{"compound": "wurtzite aluminium nitride", "space_group": "P6_3mc", "system": "Ca-Sc pair (Ca_Al–Sc_Al), charge +1, spin 1, about Cs symmetry, nucleus: Sc with 4 N at 2.02 to 2.08 Å, part of the defect, 4.7 Å from the atom with the most spin", "method": "PBEsol on HSE06 geometries", "remark": "not checked against measurements", "eQV_zz/h at the ⁴⁵Sc nucleus [MHz]": -12.6}
{"compound": "wurtzite gallium mononitride", "space_group": "P6_3mc", "system": "Sc-vacancy pair (Sc_Ga–v_N), charge +2, spin 1/2, about Cs symmetry, nucleus: Sc with 3 N at 2.02 to 2.05 Å, part of the defect and with the most spin", "method": "r2SCAN on HSE06 geometries", "remark": "not checked against measurements", "eQV_zz/h at the ⁴⁵Sc nucleus [MHz]": -34.0}
{"compound": "4H-carborundum", "space_group": "P6_3mc", "system": "Mg-Sc pair (Mg_Si–Sc_Si), 4H polytype, charge +1, spin 2, on the hexagonal site of Si and the quasi-cubic site of Si, about Cs symmetry, nucleus: Sc with 5 C at 2.09 to 2.87 Å, part of the defect, 2.16 Å from the atom with the most spin", "method": "DD-PBE0 on HSE06 geometries", "remark": "not checked against measurements; the ground state is unsure; the sign means little, as η is near 1", "eQV_zz/h at the ⁴⁵Sc nucleus [MHz]": 17.3}
{"compound": "monoclinic hafnium(IV) oxide", "system": "Sc-Sc pair (Sc_Hf–Sc_Hf), charge -1, spin 1/2, about C1 symmetry, nucleus: Sc with 7 O at 2.06 to 2.26 Å, part of the defect, 2.14 Å from the atom with the most spin", "method": "PBEsol on HSE06 geometries", "remark": "not checked against measurements; this charge is never the stable one", "eQV_zz/h at the ⁴⁵Sc nucleus [MHz]": -5.10}